Computed values

* ordered Ga0.6Al0.4As (space group #160): r²SCAN+D4 hole eff. mass (directional harmonic avg.) 0.186 m0
* LiRbIBr (space group #160): r²SCAN+D4 hole eff. mass (directional harmonic avg.) 1.058 m0
* titanium orthosilicate (TiSiO4) (space group #14): r²SCAN hole eff. mass (directional harmonic avg.) 1.714 m0
* K2CuBiBr6 (space group Fm-3m): RPBE hole eff. mass (directional harmonic avg.) 0.450 m0
* manganese sulfide (MnS) (space group #36), ε_[100] = +1.5%, uniaxial: GGA-PBEsol (remark: doubtful) hole eff. mass (directional harmonic avg.) 1.054 m0
* ordered AlP0.4As0.6 (space group #160): LDA hole eff. mass (directional harmonic avg.) 0.281 m0
* SnPb2I6 (space group #164): LDA hole eff. mass (directional harmonic avg.) 0.685 m0, Hill shear modulus 10.41 GPa, polycrystalline Young's modulus (Hill) 27.38 GPa, elastic constant C11 38.06 GPa, elastic constant C12 14.20 GPa
* AlB3N3As (space group #44), constrained to the AlB3N3P lattice: rev-vdW-DF2 hole eff. mass (directional harmonic avg.) 0.517 m0
* ordered Ge0.125Si0.875 (space group #38), +0.5% equibiaxial strain in (100): optB86b-vdW hole eff. mass (directional harmonic avg.) 0.198 m0
* ordered Ga0.5Al0.5N (space group #6), +2.4% equibiaxial strain in (010): GGA-PBEsol (remark: doubtful) hole eff. mass (directional harmonic avg.) 0.597 m0
* antimony trisulfide (Sb2S3), freestanding sheet: GGA-PBEsol hole eff. mass (directional harmonic avg.) 2.026 m0
* BiZnLiS4 (space group #82), at p = 0.5 GPa: GGA-PBE hole eff. mass (directional harmonic avg.) 0.445 m0
* In2GeSiO7 (space group #8), +3% equibiaxial strain in (001): SCAN (remark: doubtful) hole eff. mass (directional harmonic avg.) 6.961 m0
* K2Se (space group P63/mmc), at 0.5 GPa: GGA-PBE hole eff. mass (directional harmonic avg.) 0.588 m0
* MnTiSr2O6 (space group #225): GGA-PBE (remark: doubtful) hole eff. mass (directional harmonic avg.) 2.829 m0
* ordered Ga0.25Al0.75N (space group #215): GGA-PBE (remark: doubtful) hole eff. mass (directional harmonic avg.) 0.620 m0
* Si5GeN8 (space group Pm), +2.4% uniaxial strain along [010]: GGA-PBEsol hole eff. mass (directional harmonic avg.) 1.017 m0, strain energy 8.648 meV per atom, axial stress under uniaxial loading (tensile positive) 10.61 GPa
* lithium bismuthate (LiBiO3) (space group #167): GGA-PBE (remark: doubtful) hole eff. mass (directional harmonic avg.) 0.713 m0
* PbCu2O2 (space group #15), -2.25% equibiaxial strain in (010): r²SCAN (remark: doubtful) hole eff. mass (directional harmonic avg.) 1.267 m0
* PdAg2Br4 (space group #123): GGA-PBE (remark: doubtful) hole eff. mass (directional harmonic avg.) 1.152 m0
* IGZO (InGaZnO4) (space group #160), ε_[11-20] = +2%, uniaxial: AM05 (remark: doubtful) hole eff. mass (directional harmonic avg.) 1.033 m0
* GeSi2N4 (space group #160): GGA-PBEsol hole eff. mass (directional harmonic avg.) 0.837 m0
* ScCu4In3O8 (space group C2/m), +1.6% biaxial strain in the (001) plane, other dimensions held: GGA-PBE (remark: doubtful) hole eff. mass (directional harmonic avg.) 3.124 m0, strain energy 6.298 meV per atom
* ordered Cd0.5Zn0.5Se (space group #156), +1.5% shear deformation between [1-100] and [0001]: GGA-PBEsol (remark: doubtful: the differences between the cells may be largely numerical noise or rounding) hole eff. mass (directional harmonic avg.) 0.194 m0